Calculated properties

β-gallia, Be-vacancy pair (BeGa–VO), charge +1, at a 4-fold site of Ga and a 3-fold site of O, Cs symmetry
functional: PBEsol at r2SCAN's lattice
average distance between the defect Be atom and 3 neighboring O atoms: 1.573 Å